Calculated properties

When the defect of charge −1 in silicon comprising 2 added B, 1 added F, 1 added H and 1 missing Si (geometry 863389) is calculated with PBEsol, the E − E_start is -1.15 eV.